{"formula": "orthorhombic BiCuO₄", "sg": "Cmmm", "case": "(001) in-plane biaxial strain of +1%, no out-of-plane cell relaxation", "xc": "hybrid DFT (HSE06)", "lowest optical phonon at the zone centre (negative if imaginary) [cm⁻¹]": -432.8}
{"formula": "beta-AuSe", "xc": "rVV10", "lowest optical phonon at the zone centre (negative if imaginary) [cm⁻¹]": 52.70}
{"formula": "trigonal SrRuTeO₆", "sg": "P312", "xc": "hybrid DFT (HSE06)", "lowest optical phonon at the zone centre (negative if imaginary) [cm⁻¹]": 118.4}
{"formula": "tetragonal LaPdZnPb₂", "sg": "I4̄m2", "xc": "hybrid DFT (HSE06)", "lowest optical phonon at the zone centre (negative if imaginary) [cm⁻¹]": -51.83}
{"formula": "HgPbSe", "sg": "P3m1", "xc": "optPBE-vdW", "remark": "doubtful: it relaxed to a cell whose proportions differ from the given one's by over 8%", "lowest optical phonon at the zone centre (negative if imaginary) [cm⁻¹]": 40.38}
{"formula": "orthorhombic Pb₂TiSe₂S₂", "sg": "Fmm2", "case": "lattice fixed to that of Cd₂TiSe₂S₂", "xc": "DFT (r2SCAN)", "lowest optical phonon at the zone centre (negative if imaginary) [cm⁻¹]": -35.07}
{"formula": "Pb4P2IBr", "sg": "P2/m", "xc": "PET-MAD-S 1.6 (machine-learned potential)", "lowest optical phonon at the zone centre (negative if imaginary) [cm⁻¹]": 28.91}
{"formula": "Ni2GeO4", "sg": "Fd-3m", "case": "at 16 GPa", "xc": "HSE12s", "lowest optical phonon at the zone centre (negative if imaginary) [cm⁻¹]": 181.7}
{"formula": "tetragonal Pd₅Ag", "sg": "P4/mmm", "xc": "PET-OMat-S (machine-learned potential)", "lowest optical phonon at the zone centre (negative if imaginary) [cm⁻¹]": 60.51}
{"formula": "orthorhombic LaWO₄", "sg": "Cmmm", "xc": "DFT (r2SCAN)", "lowest optical phonon at the zone centre (negative if imaginary) [cm⁻¹]": -82.68}
{"formula": "tetragonal Pd₂Ag₂Al", "sg": "I4/mmm", "case": "+3% shear deformation between [100] and [001]", "xc": "PET-OMat-S (machine-learned potential)", "lowest optical phonon at the zone centre (negative if imaginary) [cm⁻¹]": 77.81}
{"formula": "orthorhombic Ru₃Al₅", "sg": "Pmm2", "xc": "PET-MAD-S 1.6 (machine-learned potential)", "lowest optical phonon at the zone centre (negative if imaginary) [cm⁻¹]": 54.10}